DFT results

Mo₃Si (space group Pm3̄n, cubic), V_Si–B complex by RPBE on rescaled r2SCAN geometries (remark: not checked against measurements) -> log10 of the vacancies per host atom needed to trap half of the B (100 °C) -65.9, log10 of the vacancies per host atom needed to trap half of the B (400 °C) -36.7, log10 of the vacancies per host atom needed to trap half of the B (800 °C) -23.1